Q: What does r²SCAN+rVV10 give for Li6Cd2ZnSi3Se12 [I-4]?
A: The ΔHf is -1.0 eV per atom.

Q: What does r2SCAN give for W17InAs2 [I-4m2]?
A: The ΔHf is 0.0 eV per atom.

Task: estimate the r2SCAN result for Hf3 K1 N4 [P63mc, hexagonal] (no spin).
Answer: ΔHf -1.6 eV per atom

Task: estimate the r²SCAN+rVV10 result for AgHgZnGaSe4 [I-4].
Answer: ΔHf -0.5 eV per atom

Task: estimate the r2SCAN result for Ti8W3N12 [C2/m].
Answer: ΔHf -1.5 eV per atom

Task: estimate the r2SCAN result for Sr2LaV2O7 [Cmcm].
Answer: ΔHf -3.2 eV per atom

Task: estimate the r2SCAN result for Mo6 N3 Os7 Pt2 [Cm, monoclinic].
Answer: ΔHf -0.2 eV per atom

Task: estimate the r2SCAN result for Al2 Hf2 Ir2 Os4 Si1 Zr1 [P-3m1, trigonal].
Answer: ΔHf -0.7 eV per atom

Q: What does r²SCAN+rVV10 give for Sc6AsSe5 [C2/m]?
A: The ΔHf is -1.8 eV per atom.

Q: What does r2SCAN give for Sc2Te3 [P-31c]?
A: The ΔHf is -1.4 eV per atom.

Q: What does r²SCAN+rVV10 give for Y6C5 [P-3m1]?
A: The ΔHf is -0.4 eV per atom.

When Ga2O3 (C2/m) is measured, the formation enthalpy is -1089 kJ/mol (298.15 K).
Task: estimate the r²SCAN+rVV10 result for Ga2O3 [R-3m].
Answer: ΔHf -2.0 eV per atom